{"formula": "Hf₂N₂S(0001)/MgI₂(0001) interface", "xc": "r2SCAN+rVV10", "work of separation [J/m²]": 0.250, "shortest distance across [Å]": 3.56, "interface dipole [eV]": 0.226}
{"formula": "Ba₂ZrO₄(001)/SrTe(100) heterostructure", "xc": "r2SCAN+rVV10 with HSE06 band edges", "valence offset (film less substrate) [eV]": -1.61, "conduction offset (film less substrate) [eV]": 0.799}
{"formula": "MnSi/Si(001) interface", "xc": "r2SCAN with HSE06 band edges", "electron barrier [eV]": 0.571, "hole barrier [eV]": 0.548, "measured": "MnSi on Si: Schottky barrier for electrons = 0.76 eV"}
{"formula": "Au(111)/ScAlN₂(110) [wurtzite (10-10)] interface, coincidence cell 4", "xc": "r2SCAN+rVV10", "remark": "this method failed a lab check: work of separation", "work of separation [J/m²]": 1.55}
{"formula": "Pd(111) on Mg2SiO4(100) (olivine structure)", "xc": "r2SCAN+rVV10", "remark": "this method failed a lab check: a work of adhesion's change between two substrates", "work of separation [J/m²]": 1.10, "work of adhesion (at most twice the metal's surface energy) [J/m²]": 1.10, "contact angle [degrees]": 115}
{"formula": "Sn(110)/NbSi₂(0001) interface", "xc": "r2SCAN+rVV10", "work of separation [J/m²]": 2.08, "shortest distance across [Å]": 2.68, "contact potential [eV]": 0.442}
{"formula": "LaInO₃(001)/BaZrO₃(110) interface", "xc": "r2SCAN+rVV10", "work of separation [J/m²]": 2.90, "shortest distance across [Å]": 2.10, "interface dipole [eV]": -0.0742}
{"formula": "Fm-3m Cu(111) on Cc Ga2Se3(010), fit 2", "xc": "r2SCAN+rVV10 with HSE06 band edges", "remark": "this method failed a lab check: a barrier's change between two metals on one substrate", "electron barrier [eV]": 0.803, "hole barrier [eV]": 1.25}
{"formula": "TbAl2Ge2", "sg": "P-3m1", "xc": "r2SCAN", "density [g/cm³]": 5.74, "energy above competing phases [meV/atom]": -50, "states at Fermi level [per eV per atom]": 0.29}
{"formula": "GaAs(110)/Ca₃WO₆(010) interface", "xc": "r2SCAN+rVV10", "work of separation [J/m²]": 1.24, "shortest distance across [Å]": 1.90, "interface dipole [eV]": 1.22}
{"formula": "P63/mmc Re(10-10) on I4/mmm Pr2O2Te(103)", "xc": "r2SCAN+rVV10", "shortest distance across [Å]": 1.99, "interface dipole [eV]": 1.68}
{"formula": "Ti₃Sn/a-SiO₂ stack", "xc": "r2SCAN", "remark": "a learned potential made the glass", "effective work function [eV]": 4.10, "work function of the parted electrode [eV]": 4.01, "unrelaxed work of separation [J/m²]": 0.911}